Calculated properties

Sr2ScNbO6 (P4/mbm) / HSEsol (remark: doubtful: it includes the strain energy of another functional's geometry) / ΔE relative to the I4/m configuration 64.87 meV/atom